SnBr$_2$ (stannous bromide) (Pnma, No. 62) by LDA → volume per atom 28.8 Å^3/atom
Zr$_3$NbCN$_3$ (P4/mmm, No. 123) by MS-PBEl → volume per atom 11.9 Å^3/atom